Crystal & System & Functional & Remark & Activation energy for migration under hydrostatic strain, volume change -1.5% [eV] & Activation energy for migration under hydrostatic strain, volume change +1.5% [eV] & E_m at -2% biaxial (001) in-plane strain, most favourable orientation [eV] & E_m at +2% biaxial (001) in-plane strain, most favourable orientation [eV] & Minimum hopping barrier among orientations at ε = -1% under uniaxial stress σ ∥ [110] [eV] & Minimum hopping barrier among orientations at ε = +1% under uniaxial stress σ ∥ [110] [eV] \\
\hline
cubic boron monoarsenide & C(i) migration, path: the lowest for long-range travel, charge -2 & r2SCAN meta-GGA & a rival form or path lies close; an unconfirmed saddle; not checked against measurements & 1.473 & 1.478 & 1.833 & 1.605 & 1.518 & 1.489 \\
C-type yttrium(III) oxide & Ru(i) migration, path: the lowest for long-range travel, charge +2 & r2SCAN meta-GGA & a change of spin could lower the barrier; the supercell may bias an open shell's anisotropy; a doubtful electronic state; not checked against measurements & 3.091 & 3.015 & 2.810 & 2.638 & 2.979 & 2.918 \\